Computed values

Q: What does GGA-PBEsol give for ZrAl3-type Pd3In (space group I4/mmm) (-0.5% biaxial strain in the (001) plane) (remark: doubtful: the average over energy may be far from the value at the Fermi level itself, and can even change the other way)?
A: The electronic density of states near the Fermi level (within about 0.2 eV) is 0.502 states/eV per atom.

Q: What does DFT-LDA give for Ta₂W₃Sn (space group No. 65)?
A: The electronic density of states near the Fermi level (within about 0.2 eV) is 0.603 states/eV per atom.

Q: What does r²SCAN give for Sc₂Pd₂Pb (space group No. 127) (+1.5% isotropic strain within the (110) plane)?
A: The electronic density of states near the Fermi level (within about 0.2 eV) is 0.518 states/eV per atom and the direction-averaged in-plane stress σ_ip (positive for tension) is 2.062 GPa.

Task: estimate the r2SCAN-L result for PtCuF₄ (space group No. 71).
Answer: electronic density of states near the Fermi level (within about 0.2 eV) 0.367 states/eV per atom, electron spin polarization in an energy window around E_F -83.55 % and max. atomic spin moment m_s 0.513 Bohr magnetons